First-principles data

1. KLu(SeO4)2 (R-3): r2SCAN ρ_calc 4.50 g/cm³, energy above the convex hull of competing phases -14 meV/atom, cohesive energy per atom 4.41 eV/atom
2. La2MgTiO6 (P21/c): Slack's formula on r2SCAN's elastic constants Slack-model lattice thermal conductivity κ_L at 300 K 10.6 W/m-K